r²SCAN run on ZrRhAs (Pnma) finished: volume = 16.5 Å³/atom
r2SCAN+rVV10 run on Ge2NbOF7 (P2_1, monoclinic) finished: volume = 14.5 Å³/atom
HSE06+D3 run on AlSI (Pca21) finished: volume = 29.2 Å³/atom
r²SCAN run on ReV5Si2 (P4_2/nnm, tetragonal) finished: volume = 12.9 Å³/atom
r²SCAN run on Bi2Sr6Se3 (C2/m, monoclinic) finished: volume = 38.5 Å³/atom
r²SCAN run on Pb2InCu (Ccce, orthorhombic) finished: volume = 25.0 Å³/atom
r2SCAN+rVV10 run on Zn3O5C (P-62m, hexagonal), treated as non-magnetic finished: volume = 12.1 Å³/atom
vdW-DF-cx run on Sr12Na4K2O15 (P-3m1, trigonal) finished: volume = 17.3 Å³/atom
r²SCAN run on Ta3V2Si3B (P63/mcm) finished: volume = 13.4 Å³/atom
r²SCAN run on Ga2Ag2TeS3 (C2, monoclinic) finished: volume = 23.5 Å³/atom
r²SCAN run on MoScMgNaO6 (C2, monoclinic) finished: volume = 13.6 Å³/atom
GGA-PBEsol run on Hf17Ge18 (P2_1, monoclinic) finished: volume = 18.2 Å³/atom
r²SCAN run on Al2MoO6 (P42/mnm) finished: volume = 9.6 Å³/atom
r²SCAN run on Mo4Hf12N15 (P4/mmm, tetragonal) finished: volume = 11.6 Å³/atom
r2SCAN+D4 run on dialuminum tritelluride (Al2Te3) (P2_1/c, monoclinic) finished: volume = 33.7 Å³/atom
r²SCAN run on LiTi2Ta6Nb10C15S6 (P31m) finished: volume = 12.8 Å³/atom